Calculated properties

At the PBEsol level, AlB2-type LuB2 [P6/mmm] shows a θ_D from elastic constants of 633.7 K.